Computed values

In the lab, Cl2Cu (C2/m) shows a formation enthalpy of -220.1 kJ/mol (298 K).
Q: What does SevenNet-0 (machine-learned potential) give for Cl2Cu (P21/c, #14) (remark: doubtful: it includes the strain energy of another functional's geometry)?
A: The ΔHf is -0.5 eV/atom.

Task: estimate the PBE0@PBE result for AlGa2In3N6 (P31m, #157) (+3% uniaxial strain along [0001]).
Answer: calculated Eg (direct) 2.013 eV

Task: estimate the PBEsol result for C3GeSn (Cm, #8).
Answer: calculated band gap Eg 0.0 eV

Task: estimate the PBEsol result for AsGa2InP2 (P3m1, #156) (remark: without LO-TO splitting).
Answer: highest-frequency Γ mode without LO–TO splitting 352 cm-1